Formula; Case; Method; Remark; Result
wurtzite AlN with Zn on 16.7% of the cation sites and Ti on 16.7% of the cation sites; (0001) film at +3% biaxial strain, one quasi-random Al32Zn8Ti8N48 cell, single domain; DFT-LDA; not checked against measurements; "stiffness tensor element c11 302 GPa; stiffness tensor element c12 122 GPa; stiffness tensor element c13 123 GPa; stiffness tensor element c33 187 GPa; stiffness tensor element c44 105 GPa"
reaction of H3O⁺(aq) with the InSb model cluster InCl2(H2O)-SbH2 that hydrolyzes the In–Sb bond; 3 extra explicit H2O, [etchant] = 1 M, hydrolysis pathway; LC-ωPBE-D3(BJ)/SMD//B3LYP-D4; "this method missed its lab check; the change with temperature is unreliable; the metal has fewer neighbors than in many solids, so may react far more easily than its film; the metal may hold too few waters; ωB97M-V's barriers on metals are below measured ones"; "log10 of the pseudo-first-order Eyring rate constant per bond in s⁻¹ at 80 °C and 1 mol/L etchant -2.2; log10 of the pseudo-first-order Eyring rate constant per bond in s⁻¹ at 160 °C and 1 mol/L etchant -1.3"